| Crystal | Symmetry | Case | experimental value | Theory | Remark | Result |
|---|---|---|---|---|---|---|
| Sc4PtIn3 (110) | #123 | 11.4-Å-thick slab | - | r2SCAN | - | γ_surf 1.04 J/m2 |
| La2PbSnO6 | R3 | - | - | r2SCAN | - | enthalpy of formation -2.64 eV per atom |
| Co5Pd (11-20) | #164 | 7.6-Å-thick slab | - | HISS | doubtful: the run may have ended in a false, metastable or unconverged electronic or spin state | E_vac − EF 4.27 eV |
| CuZn2P2O8 | #2 | neutral vacancy on the zinc sublattice, periodic cell with 26 atoms | - | r2SCAN | - | average outward movement of the atoms coordinating the defect site 0.203 angstrom; maximum change in position of a host atom 0.721 angstrom |
| WMoS2Se2 | #31 | tantalum-on-tungsten substitution, sublattice concentration 1/4 | - | r2SCAN | doubtful: it includes the strain energy of another functional's geometry | substitutional energy -0.80 eV |
| Pd6CuZn2 | #69 | - | - | SOGGA | doubtful: it includes the strain energy of another functional's geometry | enthalpy of formation -0.31 eV per atom |
| SrWGaO5 | C2/c | (010) surface, 9.1 Å film | - | HISS | - | computed smallest valence-to-conduction band gap at the same k-point 3.202 eV |
| TlTaF6 (11-20) | #166 | 11.6-Å-thick slab | - | PBEsol | - | VBM depth below vacuum 8.86 eV |
| Ta4In | #87 | - | - | N12-SX | - | computed VBM–CBM gap 0.00 eV |
| BaSi2 (barium disilicide) | #62 | beryllium-on-silicon substitution (site 3 of 3), sublattice concentration 1/16 | - | HSE06 | - | computed E_gap (HOMO-LUMO) 0.057 eV |
| Ge4SeTe3 | #8 | - | - | HSE06 | - | computed largest spacing between adjacent energy levels near the Fermi level 0.783 eV; computed E_gap (HOMO-LUMO) 0.783 eV |
| Ti4MoC5 | #166 | - | - | r2SCAN | - | enthalpy of formation -0.86 eV per atom |
| MgCd3S4 | #156 | beryllium-on-magnesium substitution, sublattice concentration 1/4 | - | PBEsol | - | substitutional energy 1.30 eV |
| Mo2NiAl9 | P1 | neutral Al vacancy (site 4 of 5), 36-atom cell, from the pure elements | - | PET-OMAD-S (machine-learned potential) | - | E_form 1.74 eV |
| VB3 | #166 | - | - | r2SCAN+D3(BJ) | - | enthalpy of formation -0.54 eV per atom |
| V3WMo4 | #123 | - | - | r2SCAN+SOC | - | D(E) averaged from about 0.4 eV below to about 0.4 eV above EF 0.607 states/eV per atom |
| Sn2SSe3 | #8 | - | - | PET-OMAD-S (machine-learned potential) | doubtful: it includes the strain energy of another functional's geometry | enthalpy of formation -0.36 eV per atom |
| MoIr2 | Pnma | (100) surface, 9.5 Å film | - | PBEsol | - | D(E) averaged from about 0.2 eV below to about 0.2 eV above EF 0.949 states/eV per atom |
| Al2BiSbO8 (010) | #65 | 9.8-Å-thick slab | - | LDA | doubtful: it includes the strain energy of another functional's geometry | γ_surf 1.11 J/m2 |
| corundum-type gallium(III) oxide | - | - | band gap = 5.1 eV (α, corundum) | HSE06 | - | computed largest spacing between adjacent energy levels near the Fermi level 4.638 eV; computed E_gap (HOMO-LUMO) 4.638 eV |
| FePd3 (100) | #139 | 3.8-Å-thick slab | - | PBEsol | - | net magnetic moment μ 1.10 μB per atom |
| WVS4 | #51 | ultrathin sheet, number of layers: 2 | - | r2SCAN+D3(BJ) | - | cleavage energy 0.51 J/m2 |
| SnTiNb2S8 | Cm | - | - | r2SCAN+D3(BJ) | - | enthalpy of formation -1.14 eV per atom |
| FeSb2O6 | - | thin film exposing the (100) face, ~9 Å thick, outermost O replaced by Se | - | HSE06 | - | maximum site-projected spin moment 3.662 μ_B |